Simulation summary

G0W0@ωB97X-D3(BJ)//ωB97X-D3(BJ) predicts that gaseous Mo(NtBu)Br2 (name: dibromo(tert-butylimido)molybdenum) (remark: not checked against measurements) has a binding energy of occupied level 7 counted down from the HOMO, degenerate levels counted once of 10.7 eV, a binding energy of occupied level 8 counted down from the HOMO, degenerate levels counted once of 11.2 eV, a binding energy of occupied level 9 counted down from the HOMO, degenerate levels counted once of 11.4 eV, a binding energy of occupied level 10 counted down from the HOMO, degenerate levels counted once of 11.4 eV, a binding energy of occupied level 11 counted down from the HOMO, degenerate levels counted once of 12.1 eV and a binding energy of occupied level 12 counted down from the HOMO, degenerate levels counted once of 12.2 eV.

G0W0@ωB97X-D3(BJ)//ωB97X-D3(BJ) gives gaseous MoCp2H (name: bis(cyclopentadienyl)hydridomolybdenum) (remark: not checked against measurements) a binding energy of occupied level 7 counted down from the HOMO, degenerate levels counted once of 9.7 eV, a binding energy of occupied level 8 counted down from the HOMO, degenerate levels counted once of 9.8 eV, a binding energy of occupied level 9 counted down from the HOMO, degenerate levels counted once of 12.3 eV, a binding energy of occupied level 10 counted down from the HOMO, degenerate levels counted once of 13.1 eV, a binding energy of occupied level 11 counted down from the HOMO, degenerate levels counted once of 13.7 eV and a binding energy of occupied level 12 counted down from the HOMO, degenerate levels counted once of 13.8 eV.

G0W0@ωB97X-D3(BJ)//ωB97X-D3(BJ) predicts that gaseous Ta(SiCl3)Cl4 (name: tetrachloro(trichlorosilyl)tantalum) (remark: not checked against measurements) has a binding energy of occupied level 7 counted down from the HOMO, degenerate levels counted once of 13.4 eV, a binding energy of occupied level 8 counted down from the HOMO, degenerate levels counted once of 13.9 eV, a binding energy of occupied level 9 counted down from the HOMO, degenerate levels counted once of 13.9 eV, a binding energy of occupied level 10 counted down from the HOMO, degenerate levels counted once of 14.4 eV, a binding energy of occupied level 11 counted down from the HOMO, degenerate levels counted once of 14.8 eV and a binding energy of occupied level 12 counted down from the HOMO, degenerate levels counted once of 14.9 eV.

G0W0@ωB97X-D3(BJ)//ωB97X-D3(BJ) predicts that gaseous Fe(cod) (name: (1,5-cyclooctadiene)iron) (remark: not checked against measurements; spin-contaminated) has a binding energy of occupied level 7 counted down from the HOMO, degenerate levels counted once of 8.9 eV, a binding energy of occupied level 8 counted down from the HOMO, degenerate levels counted once of 9.1 eV, a binding energy of occupied level 9 counted down from the HOMO, degenerate levels counted once of 9.2 eV, a binding energy of occupied level 10 counted down from the HOMO, degenerate levels counted once of 9.3 eV, a binding energy of occupied level 11 counted down from the HOMO, degenerate levels counted once of 9.9 eV and a binding energy of occupied level 12 counted down from the HOMO, degenerate levels counted once of 11.2 eV.